DFT results

HBr adsorbed on bare Ru(0001), coverage 0.99 per nm², intact by rev-vdW-DF2 (remark: the same calculation in r2SCAN+rVV10 missed its lab check; at best metastable, as a reacted form is lower in r2SCAN+rVV10) → ΔE_ads (negative means binding) -0.49 eV
amorphous In-Ga-O with In:Ga = 1:1, In atom (neighbours O at 2.10, 2.16, 2.20, 2.22 and 2.57 Å; H at 1.91 Å; nearest metal In at 3.22 Å; 1.91 Å from the defect) at an O vacancy holding one H (charge +1; as H on metal; the missing O was bonded to 4 In; nearest metals In at 2.2 Å, In at 2.3 Å, In at 2.4 Å, In at 2.5 Å and In at 3.7 Å) by HSE06 on r²SCAN geometries (remark: such values missed their lab check, which had only other elements; a learned potential made the glass) → ¹¹⁵In NMR quadrupolar coupling parameter C_Q 298 MHz, electric field gradient asymmetry parameter 0.30
freestanding HfO₂ membrane with (001) faces and 2 cation layers, derived from the polar oIII polymorph (Pca2_1), polar axis along c, bare slab, optimized in-plane lattice constants, areas and face labels from the as-cut cell and its polarization by one-shot HSE06 on r²SCAN+rVV10 orbitals and geometries (remark: not checked against measurements; the film left that phase as it relaxed, and what it became depends on the search; the k-mesh can miss a band edge) → ionization energy at the positive polar face 9.54 eV, ionization energy (IE) at the face with negative polarization charge 9.54 eV, EA (positive polar face) 2.63 eV, EA (negative polar face) 2.63 eV, calculated Eg (counting any surface states) 6.9 eV
CHNH₂ on Ni-terminated δ-Ni₂Si(100), axes b < a < c by optB88-vdW//rev-vdW-DF2 (remark: the same calculation in rev-vdW-DF2 missed its lab check) → reaction energy to form it from the gases CH₄, NH₃ and H₂ 1.10 eV